DFT results

We ran r2SCAN+rVV10 on the Mg2HgCdTe4 (230) surface (space group Pmn21, orthorhombic) and found that its E_surf is 0.35 J/m².
We ran DFT-r2SCAN on the WMoRe4C4 (20-23) surface (space group P-6m2, hexagonal) and found that its E_surf is 3.77 J/m².
We ran DFT-r2SCAN on the Y2BiSe (10-11) surface (space group P63/mmc, hexagonal) and found that its E_surf is 0.79 J/m².
When the (001) surface of Ag2MgSnSe4 (space group I-42m) is calculated with r2SCAN+rVV10, the E_surf is 0.34 J/m².
We ran DFT-r2SCAN on the (010) surface of CrB2C2 (space group Pnnm) and found that its E_surf is 1.56 J/m².
When the Mn2Be (321) surface (space group I4/mcm, tetragonal) is calculated with DFT-r2SCAN, the E_surf is 2.33 J/m².
When the Li3MoN3 (100) surface (space group Cc, monoclinic) is calculated with DFT-r2SCAN, the E_surf is 0.75 J/m².
We ran DFT-r2SCAN on the CaLa2Fe3C6 (111) surface (space group Amm2, orthorhombic) and found that its E_surf is 1.30 J/m².
When the TaPtCu (013) surface (space group Imm2, orthorhombic) is calculated with DFT-r2SCAN, the E_surf is 2.41 J/m².
We ran DFT-r2SCAN on the (001) surface of SrCaFe3RuSi4 (space group P4/nmm) and found that its E_surf is 1.20 J/m².
We ran DFT-r2SCAN on the MnFe2IrB2 (112) surface (space group I41md, tetragonal) and found that its E_surf is 2.21 J/m².
We ran DFT-PBEsol on the MnThN3 (221) surface (space group Pm-3m, cubic) (remark: perhaps lowered by a distortion) and found that its E_surf is 1.01 J/m².
We ran r2SCAN+D4 on the rhombohedral antimony (02-21) surface (space group R-3m, rhombohedral) (remark: perhaps lowered by a distortion) and found that its E_surf is 0.38 J/m².
When the TiMoCo2Ge2 (110) surface (space group P-42c, tetragonal) (no spin) is calculated with r2SCAN+rVV10, the E_surf is 3.11 J/m².
We ran DFT-r2SCAN on the Pd9Pb (001) surface (space group P4/mmm, tetragonal) and found that its E_surf is 1.30 J/m².
When the (211) surface of A15 Nb3Ga (space group Pm-3n) is calculated with DFT-r2SCAN, the E_surf is 2.03 J/m².
When the KCoAs (001) surface (space group P4/nmm, tetragonal) (no spin) is calculated with r2SCAN+rVV10, the E_surf is 0.22 J/m².
We ran r2SCAN+U on the La5Cr5O14 (51-2) surface (space group C2, monoclinic) and found that its E_surf is 1.38 J/m².
We ran DFT-r2SCAN on the (001) surface of HB3O5 (space group P21) and found that its E_surf is 0.36 J/m².
We ran r2SCAN+U on the La2CuAlO6 (21-1) surface (space group P21/c, monoclinic) and found that its E_surf is 1.29 J/m².
When the CuScS2 (01-11) surface (space group P3m1, trigonal) is calculated with DFT-r2SCAN (remark: may be polar), the E_surf is 0.55 J/m².
When the CaFeSn3 (111) surface (space group Pm-3n, cubic) is calculated with DFT-r2SCAN, the E_surf is 0.76 J/m².
When the TlAgZn2O4 (11-20) surface (space group R-3m, rhombohedral) is calculated with DFT-r2SCAN, the E_surf is 0.79 J/m².
When the (001) surface of ThSe2 (thorium diselenide) (space group Pnma, orthorhombic) is calculated with r2SCAN+rVV10, the E_surf is 0.76 J/m².
When the PaOs3B (111) surface (space group Pm-3m, cubic) is calculated with DFT-r2SCAN, the E_surf is 2.54 J/m².
When the (001) surface of MnCoB (space group Pmma) is calculated with DFT-r2SCAN, the E_surf is 2.82 J/m².
When the SrYCuFeO5 (112) surface (space group P4/nmm, tetragonal) is calculated with r2SCAN+U, the E_surf is 0.99 J/m².
When the Ba4Ti3TaO12 (111) surface (space group P4/mmm, tetragonal) is calculated with DFT-r2SCAN, the E_surf is 1.11 J/m².
We ran DFT-r2SCAN on the Ti2Fe3Al (0001) surface (space group P63/mmc, hexagonal) and found that its E_surf is 2.42 J/m².
When the Cr6PdGa4 (001) surface (space group I4/mmm, tetragonal) is calculated with DFT-r2SCAN, the E_surf is 1.28 J/m².
We ran DFT-r2SCAN on the (331) surface of MnCoIrSi (space group F-43m) and found that its E_surf is 2.23 J/m².
When the (112) surface of Tl4In2Se5 (space group Pna21) is calculated with r2SCAN+rVV10 (remark: perhaps lowered by a distortion), the E_surf is 0.38 J/m².